rock-salt sodium iodide(0 0 1), 12.8 Å film; PBEsol; ionization energy: 5.98 eV [experiment: NaI (Fm-3m): ionisation energy = 7.26 eV (photoelectric threshold)]
cubic CsLiCrO4 (lithium cesium chromate) in F-43m, (1 1 0) facet, 11.6 Å film; PBE0 (remark: doubtful); ionization energy: 7.65 eV
tetragonal ordered SrHf0.5Ti0.5O3(1 0 0) in I4/m, 11.2 Å film; PBE; ionization energy: 6.31 eV
CaC2-II in C2/c, (010) surface, 8.2 Å film; LDA; ionization energy: 5.32 eV
cubic sodium tetrathiophosphate(0 0 1), 13.8 Å film; PBE+D3; ionization energy: 5.85 eV
tetragonal hafnium dioxide(1 0 0), 9.0 Å film; PBEsol; ionization energy: 5.08 eV
rhombohedral As2In4NP(11-20) in R3m, 10.2 Å film; r2SCAN; ionization energy: 5.18 eV
orthorhombic TiSiO4 (titanium orthosilicate) in Pmn21, (1 0 0) facet, 7.1 Å film; PBE; ionization energy: 5.89 eV
monoclinic GeN4Si2(0 0 1) in P21/m, 13.6 Å film; PBEsol+D3(BJ); ionization energy: 7.28 eV
greenockite (cadmium(II) sulfide), (10-10) facet, 7.3 Å film; PBE0@PBE; ionization energy: 7.00 eV [experiment: CdS (P63mc): ionisation energy = 7.21 eV]
monoclinic Bi3SbTe6 in Cm, two-dimensional structure, 1 layer; HSE06; ionization energy: 5.58 eV
orthorhombic In2Te5 (diindium pentatelluride) in Cmc21, two-dimensional structure, 1 layer; HSE06@PBE; ionization energy: 5.34 eV
W2S3Se in C2/m, sheet, 1 layer; PBE0@PBE (remark: doubtful); ionization energy: 5.91 eV
1T-hafnium disulphide in P-3m1, two-dimensional structure, 3 layers; PBE+D3(BJ); ionization energy: 6.30 eV
tetragonal ordered PbTe0.5S0.5(1 1 0) in P4/mmm, 12.6 Å film; HSE03; ionization energy: 4.59 eV
rhombohedral ordered Cd0.5Hg0.5Se0.5Te0.5(11-20) in R3m, 6.7 Å film; MS2; ionization energy: 5.35 eV
trigonal Al3As2P(11-20) in P3m1, 6.0 Å film; PBE; ionization energy: 5.41 eV
trigonal C2PbSi(11-20) in P3m1, 3.4 Å film; PBE; ionization energy: 4.82 eV
MgZnO2 in R-3m, (11-20) surface, 6.1 Å film; LDA; ionization energy: 5.26 eV
ordered GeS0.25Se0.75, two-dimensional structure; HSE06; ionization energy: 4.44 eV
monoclinic Bi2SbScTe6 in Cm, two-dimensional structure, 2 layers; PBE+D3(BJ) (remark: doubtful); ionization energy: 4.51 eV
brookite titania(0 1 0) in Pbca, 4.6 Å film; PBEsol; ionization energy: 8.09 eV [experiment: TiO2 (phase not stated): ionisation energy = 7.3 eV]
monoclinic GeN2OSi(1 0 0) in P21, 4.8 Å film; HSE06@PBE; ionization energy: 7.83 eV
AlGa2As3 in Cmc21, (010) surface, 10.4 Å film; HSE06@PBE; ionization energy: 5.40 eV